{"formula": "K2CaSnTe4", "sg": "I-42m, tetragonal", "case": "start: r²SCAN", "xc": "GW (G₀W₀@r2SCAN)", "theoretical bandgap energy [eV]": 2.3}